First-principles data

CuAl2 [I4/mcm], migration of the H interstitial, highest saddle point along the three-dimensional migration path, H adjacent to 4 Al and 1 Cu by r²SCAN -> Bader charge on H -0.99 e, volume of the H atom's Bader basin 7.3 Å^3